Crystal, Space group, Functional, Overall share of the conduction edge's spins on one axis in r2SCAN [%], Valley splitting of the valence edge in r2SCAN [meV]
Ag16Al15BiSe24Te8, P1, r²SCAN with spin-orbit coupling, 94, 0.000
AcTaO4, Cmc21, r²SCAN with spin-orbit coupling, 81, 0.000